Relaxed structures from a DFT study of a free-standing (111) film of 5 cation layers cut from polar orthorhombic (Pca21) Hf0.5Zr0.5O2; polar axis c, Hf and Zr in alternate planes, with 4 HF taken up on each face per 45 Å² cell

They can include metastable forms, forms that only their symmetry keeps from distorting, and reference structures, such as a clean host or a free molecule. Many lattices were held, and may come from another functional. Learned potentials proposed many of the starting structures, and made any amorphous part.

A film (8 F, 8 H, 10 Hf, 40 O and 10 Zr atoms), relaxed in r2SCAN+rVV10:
76
Lattice="7.1419 0 0 3.5415 6.3552 0 0 0 31.7" pbc="T T F"
H 5.209 2.761 6.983
F 3.65 4.528 7.072
O 5.788 2.045 7.292
H 6.69 2.428 7.296
H 1.084 0.034 7.493
H 8.739 5.755 7.484
F 6.243 4.772 7.8
F 8.307 3.127 7.898
O 0.816 0.285 8.389
O 8.785 5.806 8.448
O 3.643 2.521 8.751
Zr 3.53 4.631 9.035
Hf 5.186 1.433 9.428
Zr 1.817 1.778 9.445
Hf 7.175 4.538 9.533
O 6.863 2.491 9.789
O 3.446 0.25 10.045
O 9.11 3.808 10.222
O 5.127 4.532 10.219
F 6.437 0.001 10.576
O 4.642 2.047 11.328
O 1.588 1.424 11.432
O 7.22 4.603 11.712
Zr 3.506 0.449 12.242
Zr 5.38 3.702 12.318
Hf 8.844 3.389 12.441
O 3.387 4.529 12.429
Hf 7.224 0.257 12.613
O 6.975 2.298 13.027
O 5.457 5.773 13.136
O 5.23 0.128 13.187
O 2.914 2.062 13.505
O 8.252 4.081 14.282
O 5.155 3.486 14.377
O 7.259 0.254 14.689
Zr 7.052 2.492 15.21
O 3.396 0.15 15.34
Zr 8.93 5.718 15.336
Hf 5.251 5.371 15.404
Hf 3.609 2.28 15.478
O 5.452 1.441 16.039
O 3.382 4.304 15.998
O 1.629 2.134 16.147
O 6.509 4.085 16.461
O 4.657 6.061 17.254
O 8.728 5.515 17.37
O 3.671 2.254 17.631
Zr 1.822 1.376 18.243
Zr 3.471 4.508 18.222
O 6.957 2.143 18.259
Hf 5.262 1.056 18.404
Hf 7.176 4.258 18.428
O 6.9 6.287 18.879
O 8.997 3.43 18.995
O 5.213 4.09 19.123
O 10.02 6.084 19.49
O 4.551 1.723 20.21
O 1.636 1.149 20.3
O 7.298 4.359 20.603
Zr 3.39 0.096 21.004
Zr 5.36 3.401 21.248
Hf 8.741 3.022 21.331
O 3.309 4.129 21.298
Hf 3.577 6.313 21.52
O 6.846 2.012 21.583
O 5.389 5.449 21.825
F 8.665 6.167 22.055
F 2.841 1.612 22.394
F 8.338 3.625 23.145
O 5.107 3.002 23.337
F 7.169 0.086 23.492
H 5.716 2.408 23.788
H 4.371 3.421 23.98
H 2.506 3.824 24.336
H 3.457 5.022 24.47
O 3.366 4.079 24.717
